Computed values

Compound & Space group & Method & Lowest q = 0 optical phonon frequency ν$_{opt}$ (minus sign if imaginary) [cm⁻¹] \\
\hline
BiAg$_4$ & C2/m, no. 12 & DFT-PBEsol & 63.24 \\
Si3Ge5 & P-43m & PET-OMat-S (machine-learned potential) & 89.35 \\